Computed values

When a surface N atom (bonded to 3 Al, and to C of the adsorbate; level with the adsorbate-free surface's top heavy atom) beside reacted W(CO)6 (split into C6O5W (on Al and N) and O (on Al)) on pristine AlN (10-10) facet (1.08 nm⁻² coverage) is calculated with r2SCAN on r2SCAN+rVV10 geometries (remark: other products may be lower), the initial-state Bader charge of N (no core hole) is -1.97 e and the QTAIM charge of N in the presence of the core hole, including the hole's charge is -1.58 e.

When an N atom (bonded to 2 C and Ta, and to Hf of the surface; one of 2 alike) of intact adsorbed Ta(NMe2)5 on clean monoclinic HfO2(-111) surface (0.76 nm⁻² coverage) is calculated with r2SCAN on r2SCAN+rVV10 geometries (remark: partly dissociated, with a bond stretched by over 18%), the initial-state Bader charge of N (no core hole) is -1.27 e, the QTAIM charge of N in the presence of the core hole, including the hole's charge is -1.19 e, the Bader electrons gained by the adsorbate upon core-hole creation (overestimates the charge transfer) is 0.20 and the initial-state ΔBE(N 1s) range across like atoms (max − min) is 0.17 eV.

When an N atom (in C4H13N2OSi; bonded to 2 C and Si; one of 2 alike) of the adsorbed product of the step O-SiH(NMe2)2* + H2O2 → O-Si(NMe2)2(OH)* + H2O (earlier: SiH(NMe2)3 binds at O-H and loses NMe2 as HNMe2) on α-cristobalite SiO2(101) surface with 4.9 single silanol groups per nm² (0.61 nm⁻² coverage) is calculated with r2SCAN on r2SCAN+rVV10 geometries (remark: the product may have lower forms), the initial-state Bader charge of N (no core hole) is -1.58 e, the QTAIM charge of N in the presence of the core hole, including the hole's charge is -1.33 e, the Bader electrons gained by the adsorbate upon core-hole creation (overestimates the charge transfer) is 0.08 and the initial-state ΔBE(N 1s) range across like atoms (max − min) is 0.30 eV.

We ran r2SCAN on r2SCAN+rVV10 geometries on a surface N atom (bonded to 3 Si; 2.0 Å below the adsorbate-free surface's top heavy atom; N-Si 1.74 to 1.77 Å; one of 2 alike) beside reacted SiH4 (split into SiH3 (on N) and H (on Si)) on bare β-Si3N4(10-10) (coverage 0.76 per nm²) (remark: other products may be lower) and found that its initial-state Bader charge of N (no core hole) is -2.32 e, its QTAIM charge of N in the presence of the core hole, including the hole's charge is -1.74 e and its initial-state ΔBE(N 1s) range across like atoms (max − min) is 0.30 eV.

When an N atom (bonded to H, C and Si; one of 2 alike) of intact adsorbed SiH2(NHtBu)2 on Ru(0001), with a full layer of H in fcc hollows (coverage 0.63 per nm²) is calculated with r2SCAN on r2SCAN+rVV10 geometries (remark: at best metastable, as a reacted form is lower), the initial-state Bader charge of N (no core hole) is -1.56 e, the QTAIM charge of N in the presence of the core hole, including the hole's charge is -1.38 e, the Bader electrons gained by the adsorbate upon core-hole creation (overestimates the charge transfer) is 0.55 and the initial-state ΔBE(N 1s) range across like atoms (max − min) is 0.28 eV.